We ran RPBE on grain-boundary P in fcc Cu (Σ19 symmetric tilt, (331) plane, [1-10] axis) (A = 1.11 nm² per solute) (remark: the same calculation in r2SCAN missed its lab check) and found that its lowest segregation energy, referenced to a substitutional site in bulk Cu (negative values favour segregation) is -0.44 eV.